First-principles data

Q: What does DFT-r2SCAN give for chlorine on Ru sites in the RuAl(110) / N-terminated TiN(111) coincidence interface (ground-state solute site, one solute per 1.64 nm² of interface, lattice-matched at 13:21 surface cells with a 11.3° twist, TiN strained by 1.7% and -1.2%) (remark: an idealized interface, with no sites tried inside the TiN)?
A: The smallest Cl-Al spacing around the Cl solute is 2.34 Å, the smallest Cl-Ru spacing around the Cl solute is 2.47 Å, the smallest Cl-N spacing around the Cl solute is 2.71 Å, the Bader charge of the Cl solute is -0.97 e and the Voronoi volume of the Cl solute is 13.3 Å³.

Q: What does r2SCAN+rVV10 give for Cl substituting for Sc at the coincidence interface of Al3Sc(111) with two sheets of graphene (most stable site, one solute atom per 0.87 nm², matched at 3:16 surface cells, rotated by 30°, graphene strained by 1.8% and 1.8%) (remark: an idealized interface, with no sites tried inside the graphene)?
A: The smallest Cl-Al spacing around the Cl solute is 2.32 Å, the smallest Cl-C spacing around the Cl solute is 2.95 Å, the Bader charge of the Cl solute is -0.97 e and the Voronoi volume of the Cl solute is 24.0 Å³.

Q: What does DFT-r2SCAN give for Cl substituting for Sc at the Al₃Sc(111)/N-terminated WC-type TaN(0001) coincidence interface (ground-state solute site, one solute per 0.87 nm² of interface, lattice-matched at 1:4 surface cells with a 0° twist, TaN strained by -1.6% and -1.6%) (remark: an idealized interface, with no sites tried inside the TaN)?
A: The smallest Cl-Al spacing around the Cl solute is 2.34 Å, the smallest Cl-N spacing around the Cl solute is 3.06 Å, the Bader charge of the Cl solute is -1.16 e and the Voronoi volume of the Cl solute is 17.0 Å³.